Computed values

crystal; symmetry; functional; result
Ca2PtGaO6; No. 14; r2SCAN; "averaged Ca self-IFC 125 N/m; averaged Pt self-IFC 693 N/m; averaged Ga self-IFC 209 N/m; averaged O self-IFC 191 N/m"
CaPt5; No. 191; r2SCAN; "average vibrational frequency of the calcium atoms 138 1/cm; average vibrational frequency of the platinum atoms 119 1/cm"